When cubic Mn<sub>7</sub>Pd (Im-3m, No. 229) is calculated with HSE06 hybrid DFT, the magnetization M is 3.78 μ_B/atom. When trigonal CN<sub>2</sub>Ta<sub>2</sub>Ti (P3m1, No. 156) is calculated with mBEEF, the magnetization M is 0.12 μ_B/atom. We ran optB88-vdW on orthorhombic Mn<sub>2</sub>STe (Pmn2<sub>1</sub>, No. 31) (at 1.5 GPa) and found that its magnetization M is 2.43 μ_B/atom. We ran HSE06 hybrid DFT on Zr2Co2Ag (Immm) (+0.75% biaxial strain in the (001) plane) (remark: doubtful: it relaxed to a cell whose proportions differ from the given one's by over 8%) and found that its magnetization M is 0.28 μ_B/atom.